First-principles data

Task: estimate the r2SCAN result for the (100) surface of CuScSnSeS2 (space group Cmcm) (ending in CuScSnSeS2 over CuScSnSeS2).
Answer: E_surf 0.57 J/m^2

Q: What does r2SCAN give for a hexagonal TbMn₆Sn₆(0001) slab (space group #191) (terminated by half a layer of Sn over Sn)?
A: The E_surf is 0.94 J/m^2.

Q: What does r2SCAN give for the (10-1) surface of AlPO4·2H2O (space group P21/c) (ending in H (out of OH) over O (out of AlPO3H), H, O (out of OH), H (out of OH), O, AlPO2H (out of AlPO3H), OH, O (out of OH) and AlPO3H)?
A: The E_surf is 0.56 J/m^2.

Task: estimate the r2SCAN result for the (10-10) surface of YAl2Ge2 (space group P-3m1) (ending in half a plane of Y over AlGe).
Answer: E_surf 1.09 J/m^2

Q: What does r²SCAN+rVV10 give for a tetragonal Ba₂Sb(110) slab (space group #139) (terminated by half a layer of Ba over BaSb)?
A: The E_surf is 0.44 J/m^2.

Q: What does r2SCAN give for an ilmenite-type zinc metastannate(10-14) slab (space group #148) (terminated by O over 2 O)?
A: The E_surf is 1.06 J/m^2.

Q: What does r2SCAN give for an orthorhombic Sc₂Nb₃Ge₄(100) slab (space group #62) (terminated by 3 Ge over 3 Nb)?
A: The E_surf is 1.99 J/m^2.

Task: estimate the r²SCAN+rVV10 result for a cubic BaGe₂S₅(100) slab (space group #227) (terminated by S over 2 S (out of Ge₂S₂), half a layer of Ba, 2 Ge (out of Ge₂S₂) and 4 S).
Answer: E_surf 0.49 J/m^2

Task: estimate the r2SCAN result for an orthorhombic Sc₃P(001) slab (space group #62) (terminated by 3 Sc over P).
Answer: E_surf 1.59 J/m^2

Task: estimate the r²SCAN+U result for a (023)-oriented surface of orthorhombic iron dititanate (FeTi₂O₅) (space group #63) (terminated by O over O, O and O).
Answer: E_surf 0.83 J/m^2

Task: estimate the r2SCAN result for a tetragonal HfNiZn₅(112) slab (space group #123) (terminated by 2 Zn over HfNiZn).
Answer: E_surf 1.50 J/m^2

Task: estimate the r2SCAN result for a monoclinic Mg₅CdO₆(111) slab (space group #12) (terminated by Mg₂O over O).
Answer: E_surf 1.56 J/m^2